compound & symmetry & case & functional & remark & result \\
\hline
LaInS3 & Pnma & interstitial In & r²SCAN with HSE06 band edges & further charges may be stable & (3+/+) charge transition level above the VBM 1.11 eV; (3+/+) charge transition level below the CBM 0.68 eV \\
La$_{6}$MoO$_{12}$ & R$\bar{3}$, rhombohedral & point defect La$_\text{Mo}$ & r²SCAN with HSE06 band edges & further charges may be stable & (2-/3-) charge transition level above the VBM 0.96 eV; (2-/3-) charge transition level below the CBM 2.76 eV \\
CdGaSbS & R3m & Pr on Cd's site & r²SCAN+rVV10 with HSE06 band edges & 4f levels left out & (+/0) charge transition level above the VBM 0.90 eV; donor ionization energy (+/0) 0.01 eV \\
Zn2SeS & P3m1 & Zn vacancy, site 1a at 0 0 0 & r²SCAN with HSE06 band edges & - & (-/2-) charge transition level above the VBM 0.89 eV; (-/2-) charge transition level below the CBM 1.77 eV \\
Rb$_{3}$Tl$_{2}$I$_{5}$ & C2/m, monoclinic & point defect Ba$_\text{Rb}$, Wyck. 4i, x/a = 0.2, y/b = 0, z/c = 0.8 & r²SCAN+rVV10 with HSE06 band edges & further charges may be stable & (+/0) charge transition level above the VBM 3.14 eV; donor ionization energy (+/0) 0.66 eV \\
tetragonal scheelite BiVO$_{4}$ & I4$_{1}$/a, tetragonal & point defect N$_\text{O}$ & HSE & - & (3+/2+) charge transition level above the VBM 1.52 eV; (3+/2+) charge transition level below the CBM 1.77 eV \\
ordered BeSiAs$_{1.5}$P$_{0.5}$ & C2, monoclinic & point defect Vac$_\text{Si}$ & HSE & further charges may be stable & (2+/+) charge transition level above the VBM 0.11 eV; (2+/+) charge transition level below the CBM 1.49 eV; (+/0) charge transition level above the VBM 0.61 eV; donor ionization energy (+/0) 0.99 eV; (0/2-) charge transition level above the VBM 1.54 eV; (0/2-) charge transition level below the CBM 0.06 eV \\
Dy(IO$_{3}$)$_{3}$ & P2$_{1}$/c, monoclinic & point defect Ca$_\text{Dy}$ & HSE & 4f levels left out & (+/-) charge transition level above the VBM 0.80 eV; (+/-) charge transition level below the CBM 4.10 eV \\
Cs3AsS4 & Pnma & Ho on Cs's site, site 8d at 0.04 0.54 0.3 & r²SCAN+rVV10 with HSE06 band edges & further charges may be stable; 4f levels left out & (2+/+) charge transition level above the VBM 1.74 eV; (2+/+) charge transition level below the CBM 1.73 eV; (+/0) charge transition level above the VBM 1.95 eV; donor ionization energy (+/0) 1.52 eV \\
GeNb$_{2}$Te$_{4}$ & P2$_{1}$/c, monoclinic & point defect Sb$_\text{Te}$, at (0.06, 0.01, 0.38) on a 4e lattice site & r²SCAN+rVV10 with HSE06 band edges & - & acceptor ionization energy (0/-) 0.03 eV; (0/-) charge transition level below the CBM 0.21 eV \\
zinc-blende GaP & F-43m & O on P's site next to interstitial H & HSE & at or just beyond a band edge in HSE06 & (0/2-) charge transition level above the VBM 2.24 eV; (0/2-) charge transition level below the CBM 0.00 eV \\
orthorhombic CaTiO$_{3}$ & Pnma, orthorhombic & point defect La$_\text{Ca}$ & HSE & further charges may be stable; By its imaginary polar vibration the perfect crystal would distort at 0 K, and these numbers are for the undistorted form & (+/0) charge transition level above the VBM 3.92 eV; donor ionization energy (+/0) 0.00 eV \\
Li$_{2}$Mg$_{2}$P$_{3}$O$_{9}$N & P2$_{1}$3, cubic & point defect Cl$_\text{O}$, on the 12b lattice site at 0.01, 0.89, 0.21 & r²SCAN with HSE06 band edges & - & (+/-) charge transition level above the VBM 4.39 eV; (+/-) charge transition level below the CBM 3.07 eV \\
greenockite (CdS) & - & point defect Y$_\text{Cd}$ & HSE & further charges may be stable & (+/0) charge transition level above the VBM 2.20 eV; donor ionization energy (+/0) 0.03 eV \\
YSc$_{3}$O$_{6}$ & P2$_{1}$/m, monoclinic & point defect Cl$_\text{O}$, at (0.12, 0.25, 0.96) on a 2e lattice site & HSE & - & (+/0) charge transition level above the VBM 4.23 eV; donor ionization energy (+/0) 0.04 eV \\
CdBe$_{2}$Se$_{3}$ & Fdd2, orthorhombic & point defect Cd$_\text{i}$ & HSE & - & (-/2-) charge transition level above the VBM 3.25 eV; (-/2-) charge transition level below the CBM 0.09 eV \\